Computed values

(0001) surface of wurtzite (P63mc) ZnO, with water at a chemical potential of -1.5 eV from a free molecule's energy at 0 K, lowest termination found, mean of both sides, with OH⁻ added on the polarization's positive face and H⁺ added on its negative one by r2SCAN+rVV10 (remark: not checked against measurements) → water coverage 2.8 H2O per nm²